Calculated properties

Calculations on trigonal Ba3Bi2MnO9 (barium bismuth manganese oxide) [P-3m1] with r2SCAN+U yield an average Ba Bader charge of 1.59 e, an average Bi Bader charge of 2.33 e, an average Mn Bader charge of 1.89 e and an average O Bader charge of -1.26 e.
With r2SCAN+rVV10, we obtain for monoclinic NaInSnBr4 (sodium indium tin bromide) [P2_1/m] an average Na Bader charge of 0.86 e, an average In Bader charge of 0.73 e, an average Sn Bader charge of 1.15 e and an average Br Bader charge of -0.69 e.